Simulation summary

Task: estimate the LAK on r2SCAN geometries result for a Ga atom (bonded to 5 O; 2.75 Å from the defect) at an O vacancy with one H 3.2 Å away (charge -1; as H on metal; the missing O was bonded to 1 In, 1 Ga and 2 Zn; the metals nearest to the vacant site are Ga at 1.5 Å, In at 1.9 Å, Zn at 2.2 Å, In at 3.0 Å and In at 3.6 Å) in amorphous In-Ga-Zn oxide (In:Ga:Zn = 2:1:2) (remark: such values missed their lab check; a learned potential made the glass; metals trap two of the electrons, and in HSE06 such forms are almost never as stable as charge +1).
Answer: quadrupole interaction constant C_Q of the ⁷¹Ga nucleus 23.6 MHz

Task: estimate the LAK on r2SCAN geometries result for an O atom (bonded to 3 Ga at 1.92 to 2.09 Å) in amorphous In-Ga-O with In:Ga = 1:2 (pristine structure from quench run 5) (remark: such values missed their lab check; a learned potential made the glass).
Answer: electric quadrupole coupling constant C_Q of the O-17 nucleus -3.17 MHz